DFT results

crystal  case  theory  remark  segregation energy from a substitutional site in bulk IrAl (negative if bound) (most stable site) [eV]
Ir substituting for Al at the Σ5 (310)[001] symmetric tilt grain boundary in CsCl-type IrAl  one antisite atom per 0.85 nm²  RPBE  not checked against measurements  -1.47